DFT results

formula & space group & theory & result & experiment \\
\hline
GaHPRb & P3m1 & r²SCAN & highest phonon frequency 1722 cm-1; highest longitudinal phonon frequency at gamma 1721 cm-1; mean phonon frequency 387 cm-1; Debye temperature of the mean phonon frequency 742 K; widest phonon gap 809 cm-1; zero point energy 72.0 meV/atom & - \\
Ba$_{3}$O$_{13}$V$_{4}$ & C2/c & r²SCAN & highest phonon frequency 986 cm-1; highest longitudinal phonon frequency at gamma 986 cm-1; mean phonon frequency 366 cm-1; Debye temperature of the mean phonon frequency 701 K; widest phonon gap 153 cm-1; zero point energy 68.0 meV/atom & - \\
IrS$_{6}$Sb$_{3}$ & P2$_{1}$/m & r2SCAN+rVV10 & highest phonon frequency 364 cm-1; mean phonon frequency 196 cm-1; Debye temperature of the mean phonon frequency 377 K; widest phonon gap 8 cm-1; zero point energy 36.5 meV/atom; isochoric specific heat at 298 K 0.304 J/(g K) & - \\
CaO$_{5}$Ti$_{2}$ & Pmmn & r²SCAN & highest phonon frequency 969 cm-1; highest longitudinal phonon frequency at gamma 969 cm-1; mean phonon frequency 387 cm-1; Debye temperature of the mean phonon frequency 742 K; widest phonon gap 32 cm-1; zero point energy 71.9 meV/atom & - \\
LiMn4O8 & P212121 & r2SCAN+U & highest phonon frequency 689 cm-1; highest longitudinal phonon frequency at gamma 677 cm-1; mean phonon frequency 425 cm-1; Debye temperature of the mean phonon frequency 815 K; widest phonon gap 0 cm-1; zero point energy 79.0 meV/atom & - \\
Na3FeO3 & P21/c & r2SCAN+U & highest phonon frequency 709 cm-1; mean phonon frequency 288 cm-1; Debye temperature of the mean phonon frequency 552 K; widest phonon gap 165 cm-1; zero point energy 53.5 meV/atom; isochoric specific heat at 298 K 0.843 J/(g K) & - \\
AsCrS$_{3}$ & Pnma & r2SCAN+rVV10 & highest phonon frequency 394 cm-1; mean phonon frequency 233 cm-1; Debye temperature of the mean phonon frequency 447 K; widest phonon gap 0 cm-1; zero point energy 43.3 meV/atom; isochoric specific heat at 298 K 0.496 J/(g K) & - \\
NiAs-type PtSb & P63/mmc & r²SCAN & highest phonon frequency 194 cm-1; mean phonon frequency 106 cm-1; Debye temperature of the mean phonon frequency 203 K; widest phonon gap 0 cm-1; zero point energy 19.6 meV/atom; isochoric specific heat at 298 K 0.154 J/(g K) & - \\
LiI & P63mc & r2SCAN+rVV10 & highest phonon frequency 339 cm-1; highest longitudinal phonon frequency at gamma 339 cm-1; mean phonon frequency 169 cm-1; Debye temperature of the mean phonon frequency 324 K; widest phonon gap 179 cm-1; zero point energy 31.4 meV/atom & LiI (Fm-3m): Debye temperature 176 K (from elastic constants) \\
TlPrTe$_{2}$ & #166 & r2SCAN+rVV10 & highest phonon frequency 160 cm-1; highest longitudinal phonon frequency at gamma 160 cm-1; mean phonon frequency 80 cm-1; Debye temperature of the mean phonon frequency 154 K; widest phonon gap 0 cm-1; zero point energy 15.0 meV/atom & - \\
Al$_{2}$C$_{3}$Ti$_{5}$ MAX phase & - & r²SCAN & highest phonon frequency 712 cm-1; mean phonon frequency 374 cm-1; Debye temperature of the mean phonon frequency 717 K; widest phonon gap 142 cm-1; zero point energy 69.5 meV/atom; isochoric specific heat at 298 K 0.572 J/(g K) & - \\
As$_{4}$Se$_{8}$Si & F$\bar{4}$3m & r2SCAN+rVV10 & highest phonon frequency 391 cm-1; highest longitudinal phonon frequency at gamma 389 cm-1; mean phonon frequency 147 cm-1; Debye temperature of the mean phonon frequency 282 K; widest phonon gap 126 cm-1; zero point energy 27.4 meV/atom & - \\